Calculations on the removal of one surface atom as AlCl3(g) on initially clean RuAl(110) after adsorption of 12.0 Cl atoms per nm² (1.00 nm² cell) with rev-vdW-DF2//r²SCAN+rVV10 (remark: not checked against measurements; a rebuilt layer, which a real surface needn't reach; an upper bound; r2SCAN+rVV10's magnetism here may be an artefact) yield a removal energy of the most easily removed site found, with surface species providing any ligands of 1.39 eV.

Calculations on an O atom (bonded to 1 In, 1 Ga and 2 Zn; 3.49 Å from the defect) at interstitial H (charge +1; as a hydroxyl; nearest metals Zn at 2.2 Å, Zn at 2.4 Å, Ga at 2.4 Å, In at 2.7 Å and Zn at 2.8 Å) in amorphous In-Ga-Zn oxide (In:Ga:Zn = 1:3:6) with HSE06 on r²SCAN geometries (remark: such values missed their lab check; a learned potential made the glass) yield a ¹⁷O QCC (C_Q) of 2.86 MHz.

With r²SCAN + harmonic transition-state theory, we obtain for migration of the F interstitial in Ti₂CN (space group I4₁/amd) (at rest F takes a site of N and pushes that atom out, in the fastest direction, along [001], under 1 bar of F2, as if the solution stayed dilute and no compound formed) (remark: not checked against measurements; the lowest interstitial has a host atom off its site, which may take a high barrier to reach; in the undisturbed crystal it would dissolve less, bind to vacancies much more strongly and perhaps move faster; reaching this path from the most stable site may cost more) a base-10 logarithm of the permeability in atoms per meter per second at 100 °C of -25.5, a base-10 logarithm of the permeability in atoms per meter per second at 400 °C of -6.2 and a base-10 logarithm of the permeability in atoms per meter per second at 800 °C of 2.8.

Calculations on cleavage along a (101̄0) plane doped with S at N sites in TaN (space group P6̄m2) (WC-type structure, 2.95 S per nm² or 1 per 4 primitive cells of the plane, neutral cell, cut between atomic planes 1.70 Å apart, with N outermost on one side and Ta on the other) with r²SCAN (remark: r2SCAN probably overstates the clean faces' magnetism) yield an unrelaxed separation energy at an opening displacement of 2.2 Å of 5.444 J/m² and an unrelaxed W_sep at large separation of 5.617 J/m².

With optB86b-vdW on r²SCAN geometries, we obtain for V on Al's site in Ru2Al3 (space group I4/mmm) (the lowest of the inequivalent sites, rich limits set by the pure elements or spontaneous vacancies, ignoring other compounds) (remark: not checked against measurements) a dissolution energy of V from bulk V (Ru-rich) of -0.65 eV and a dissolution energy of V from bulk V (Al-rich) of 0.47 eV.

With RPBE//r²SCAN+rVV10, we obtain for the etch step *GaBr + HBr(g) → *GaBr-Br + H (on 1 P), where Br is shared with Ga (HBr splitting its H-Br bond; once the site has reacted with 1 HBr) on clean (110) surface of GaP (1.25 nm² cell) (remark: not checked against measurements; a barrierless path may exist; a higher saddle may lie on the way; the saddle covers only a later part of the step) a reaction barrier with respect to the path's starting point of 0.78 eV and an E_TS relative to the separated reactants of -0.32 eV.

Calculations on an N atom (bonded to 2 Si and 2 Ti of the surface) of reacted Co(CO)3(NO) (split into C3CoO3 (on Si and Ti), N (on Si and Ti) and O (on Si and Ti)) on clean (001) face of TiSi₂ in the C54 structure (coverage 0.64 per nm²) with PBEsol ΔSCF on r²SCAN+rVV10 geometries (remark: not checked against measurements; the thin slab distorts; the surface is metastable, as it has a lower form; other products may be lower) yield a N 1s BE shift (adsorbate-free surface WF added, ref. N bound to O and Co in Co(CO)₃(NO) gas) of -7.68 eV.

Calculations on the Si–O bond-breaking reaction of the HF₂⁻ anion with the gallium silicate cluster SiF₃-OGa(OH)₂(H₂O) in water (3 further explicit waters, etchant at 1 mol/L, associative path) with LC-ωPBE-D3(BJ)/SMD//B3LYP-D4 (remark: this method missed its lab check; the metal has fewer neighbors than in many solids, so may react far more easily than its film; the metal may hold too few waters; forms with a further bridge, which can be much lower, were left out) yield a ΔG‡ at 25 °C (maximum rise in G from the reactants or any prior minimum) of 49.6 kJ mol⁻¹ and a log10 k (Eyring, per bond, k in s⁻¹, 25 °C, 1 M etchant) of 4.1.

Calculations on the complex formed by substitutional P on the N site and a Ga vacancy in GaN (charge -3, Cs symmetry, local vibrational mode: the highest of 3, in a phonon gap) with r²SCAN (remark: its lab check passed, but had no case like this) yield a harmonic frequency of 433 cm^-1.

With r²SCAN, we obtain for the polar Pca2₁ phase of Hf₀.₅Zr₀.₅O₂ with 3.12 cat.% Y and H on 1.56% of anion sites (stress-free, one quasi-random Zr16Hf15YO63H cell, uniform polarization reversal with the polar and spacer layers swapping roles) (remark: not checked against measurements) an energy difference between the reversed and initial states at fixed dopant positions of 10.3 meV per formula unit and a P_s = ΔP/2 along the c axis of 50.3 μC cm⁻².

With r²SCAN-D4//ωB97X-D3(BJ), we obtain for gaseous MnCp(C2H4)(CO)2⁺ (doublet, cation of: dicarbonyl(cyclopentadienyl)(ethylene)manganese) a relative electronic energy of the sextet state with respect to the doublet of 1.81 eV.

Calculations on the complex formed by substitutional Nb on the Hf site and N at an interstitial site in monoclinic HfO₂ (space group P2₁/c) (charge +1, spin 1/2, about C1 symmetry, nucleus: Nb with 7 O at 1.98 to 2.29 Å and 1 N at 2.09 Å, part of the defect, 2.09 Å from the atom with the most spin) with DD-PBE0 on HSE06 geometries (remark: transition-metal guests' couplings missed their lab check; this charge is never the stable one) yield a ⁹³Nb isotropic hyperfine coupling constant of -25.5 MHz and an anisotropic hyperfine constant b of ⁹³Nb (A∥ = a + 2b) of 2.35 MHz.

Calculations on the complex formed by substitutional Si on the La site and substitutional Sr on the La site in A-La₂O₃ (charge 0, C1 but nearly Cs symmetry, local vibrational mode: the 3rd highest of 4, mainly a stretch of O-Si) with HSE06 at r²SCAN's lattice (remark: its lab check passed, but had no case like this) yield a harmonic frequency of 819 cm^-1.

Calculations on a Ga vacancy near the Al₂O₃/As-terminated In₀.₅Ga₀.₅As(001) interface (2.4 Å into the In0.5Ga0.5As from interface 2, the lower As-terminated (001) face of In0.5Ga0.5As against Al2O3, at a site bonded to 4 As) with r²SCAN (remark: one site in one model; one charge is only metastable; the defect moves or rebonds away from this site; not converged with the cell's size; the same calculation in HSE06 missed its lab check) yield an E_t − E_v (-1/-3), In₀.₅Ga₀.₅As of 0.84 eV.

With r²SCAN, we obtain for an O atom (bonded to 1 Ga and 2 Zn; 2.60 Å from the defect) at interstitial H (charge -1; as a hydroxyl; nearest metals Ga at 2.4 Å, Ga at 2.7 Å, Ga at 2.7 Å, Zn at 2.7 Å and Zn at 2.7 Å) in amorphous In-Ga-Zn-O (In:Ga:Zn = 1:3:2) (remark: such values missed their lab check; a learned potential made the glass; metals trap two of the electrons, and in HSE06 such forms are almost never as stable as charge +1; includes a lasting rearrangement of the glass) a ¹⁷O QCC (C_Q) of 4.90 MHz and a quadrupolar asymmetry parameter η_Q of 0.44.

With r²SCAN with half a core hole, we obtain for an O atom (neighbours Ga at 1.91 Å (which has 4 O), Zn at 2.02 Å (4 O), Zn at 2.07 Å (4 O), In at 2.21 Å (6 O)) in amorphous In-Ga-Zn-O (In:Ga:Zn = 2:1:3) (defect-free, quenched sample 3, 1 eV broadening, energy scale calibrated to ZnO's measured peak) (remark: such values missed their lab check; a learned potential made the glass) an O K-edge absorption onset at a cross section of 0.25 Mb of 532.39 eV, an O K-edge XAS centroid (528–548 eV) of 538.64 eV, an oxygen K-edge absorption peak energy (1st of 3 peaks) of 534.5 eV, an O K-edge absorption peak energy (2nd of 3 peaks) of 536.7 eV and an O K-edge XAS peak energy E_peak (3rd of 3) of 538.3 eV.

Calculations on vacancy-mediated migration of Ga in Mo₂C (space group Pbcn) (on Mo's site, paired with a vacancy of Mo, axes a < c < b) with optB86b-vdW on r²SCAN geometries (remark: not checked against measurements) yield a vacancy–solute binding energy, positive for attraction of 0.49 eV.

Calculations on the reaction Rh(acac)(cod)* → Rh(CH3C(O)CHC(CH2)O)(cod)* + H* on Rh(211) precovered with 11.2 B per nm² (1.78 nm² cell, acac: acetylacetonate, cod: 1,5-cyclooctadiene) with harmonic transition-state theory on rev-vdW-DF2 (remark: this method missed its lab check on clean surfaces' barriers; the surface itself rearranges; may be too fast, as any rise to the separated fragments isn't counted) yield a log10 of the rate constant of the forward reaction in s⁻¹ at 200 °C of 8.3, a log10 of the rate constant of the forward reaction in s⁻¹ at 300 °C of 9.0, a log10 of the rate constant of the forward reaction in s⁻¹ at 400 °C of 9.6 and a log10 of the reactive sticking probability at 300 °C of 0.0.

With PBEsol (partly with r²SCAN force constants) + T-matrix and Boltzmann transport, we obtain for substitutional Sc on the Zn site in GaInZnO₄ (space group R3m) (ordered model, charge +1, no free-carrier scattering, 1e20 defects/cm³) (remark: the same calculation in r2SCAN missed its lab check on dopants that give free carriers; the defect's scattering is probably a little low; the real, disordered material conducts heat much less well) a ⟨τ_ph-def⁻¹⟩ at 0.5 THz of 0.0039 ns⁻¹, a ⟨τ_ph-def⁻¹⟩ at 1 THz of 0.056 ns⁻¹, a ⟨τ_ph-def⁻¹⟩ at 1.5 THz of 0.30 ns⁻¹ and a ⟨τ_ph-def⁻¹⟩ at 2 THz of 1.2 ns⁻¹.

Calculations on a Sr vacancy in tetragonal TiSrO₃ (net spin 1 μB at charge -1 and 0 μB at charge -2) with DD-r²SCAN (remark: one charge is never the lowest (negative U); depends on the cell's size; the host itself traps this carrier about as well; may include a distortion of the host itself) yield a transition level ε(-2/-1) measured from the VBM of 0.54 eV and a transition level ε(-2/-1) measured down from the CBM of 3.21 eV.

With HSE06-D3(BJ)//r²SCAN+rVV10, we obtain for the etch reaction 1/2 Ga2O3(s) + 3 CH3SH(g) → Ga(SCH3)3(g) + 1.5 H2O(g) of bulk Ga2O3 (space group C2/m) (remark: only r2SCAN+rVV10 has a lab check's verdict) a net reaction energy per atom removed of 0.54 eV.

Calculations on SiH3N(CH3)2 adsorbed on Si-terminated tetragonal MoSi2(112) precovered with 3.6 (Cp) per nm² (1.65 nm² cell) with optB88-vdW//rev-vdW-DF2 (remark: the same calculation in rev-vdW-DF2 missed its lab check on clean surfaces; the search may have missed a lower arrangement of the layer) yield an adsorption energy E_ads (negative = bound) of -0.55 eV.

Calculations on Si-C bond cleavage of the SiF₃-C₆H₅ cluster by the HF₂⁻ anion in aqueous solution (pristine or plasma-exposed low-k film model) (3 further explicit waters, etchant at 1 mol/L, associative path) with ωB97M-V/SMD//B3LYP-D4 (remark: this method missed its lab check) yield a reactant-complex free energy at 25 °C, referenced to the free reactants of 24.3 kJ mol⁻¹, a ΔG for forming the first intermediate, an adduct, from the separate reactants at 25 °C of -12.4 kJ mol⁻¹, a Gibbs free energy of TS2 (Si–F bond formation with H transfer) relative to the separated reactants at 25 °C of 11.6 kJ mol⁻¹, a Gibbs free energy change from the separated reactants to the second intermediate, an adduct, at 25 °C of -0.3 kJ mol⁻¹, a Gibbs free energy of TS3 relative to separated reactants, Si-C cleavage with H transfer, at 25 °C of 73.2 kJ mol⁻¹ and a Gibbs energy ΔG of the post-reactive complex relative to the reactants at infinite separation (25 °C) of -112.5 kJ mol⁻¹.

Calculations on substitutional Zr on the Mg site in MgO (charge +1, 1 unpaired electron, no free-carrier scattering, 1e20 defects/cm³, 300 K, relaxation-time approximation) with HSE06 (partly with r²SCAN force constants) + T-matrix and Boltzmann transport (remark: the same calculation in r2SCAN missed its lab check on dopants that give free carriers; the defect's scattering is probably a little low; leaves out scattering by the defect's spin or reorientation) yield a phonon frequency f_50 at 50% of the accumulated κ_ph of 5.8 THz and a phonon MFP at 50% thermal conductivity accumulation of 26 nm.

With ωB97M-V/SMD//B3LYP-D4, we obtain for the sixth transition state in the aqueous cleavage of the Si-N bond of Si(CH3)(NH2)2-NHSiH3 (a cluster model of SiCN) by H2F3⁻ (3 further explicit waters, etchant at 1 mol/L, associative path; at this point: Si-N breaks) a bond order (Wiberg) of the Si–N linkage to the departing fragment of 0.15, a net atomic charge of the silicon centre from intrinsic atomic orbitals of 1.77 e and an intrinsic atomic orbital (IAO) charge of the departing nitrogen of -0.99 e.

With optB88-vdW//rev-vdW-DF2, we obtain for the surface reaction Mo(NH₃)P(PF₃)(ads) → MoP(PF₃)(ads) + NH₃(ads) on Mo/N-terminated β-Mo₂N(001) (remark: the same calculation in rev-vdW-DF2 missed its lab check) a forward activation barrier from the adsorbed reactant of 0.68 eV.

With r²SCAN, we obtain for the complex formed by substitutional Ga and Li at an interstitial site in Si (charge 0, C3v symmetry) a Li-Ga bond distance at the defect in the 64-site cell with one k-point of 2.385 Å and a total spin magnetic moment of 0 μ_B.

Calculations on WC (space group P6̄m2) (WC-type structure, under a constant hydrostatic pressure of 8 GPa, in shear on (0001) along [1-100], other stresses relaxed, stress and strain counted from the hydrostatic state) with r²SCAN yield a true (Cauchy) shear stress when sheared by 15.7% of 39.3 GPa, a true (Cauchy) shear stress when sheared by 17.5% of 38.5 GPa and a true (Cauchy) shear stress when sheared by 21% of 35.1 GPa.

Calculations on the band of the antisymmetric Si-C stretch of CH3 bonded to Si (mixed with the symmetric Si-N stretch of NH bonded to two Si; the higher in wavenumber of 2 such; one mode per cell) at the reacting site after the step N-H* + SiMe3(NMe2) → N-SiMe3* + HNMe2 on low-cristobalite SiO₂(101) (NH₂ coverage: 4.9 nm⁻²) (1.6 nm² cell) with rev-vdW-DF2 (remark: such values missed their lab check in r2SCAN+rVV10; one of several forms of this termination; the product may have lower forms) yield a harmonic vibrational frequency of 706 cm^-1.

With PBEsol, we obtain for diffusion of the pair of substitutional Cl and a vacancy on Si sites in bulk C11b WSi2 (remark: not checked against measurements) an energy barrier for migration of 1.37 eV.

Calculations on the homogeneous gas reaction Ga(C₂H₅)₃ + F → Ga(CH₃CH)(C₂H₅)₂ + HF (abstraction by F) with ωB97X-D3(BJ) yield a reacting C-H bond length in reactant 1 of 1.11 Å, a C-H Mayer BO (reacting bond, reactant 1) of 0.92, a net charge on the Ga atom in reactant 1 by Hirshfeld partitioning of 0.50 e and a Hirshfeld charge of the reaction-site C atom in the first reactant of -0.23 e.

With LAK on r²SCAN geometries, we obtain for rutile GeO₂ (P42/mnm) containing 7.5×10²⁰ cm⁻³ substitutional Cl on O sites (1.04% site fraction) (periodic array of neutral dopants, at the undoped r2SCAN lattice, no spin-orbit coupling) (remark: not checked against measurements) an ε_F − ε_c for rigid undoped-host bands at matched electron concentration of 0.874 eV and a g(E_F) of the undoped host in the rigid-band model at equal electron concentration of 1.6e+21 per eV per cm³.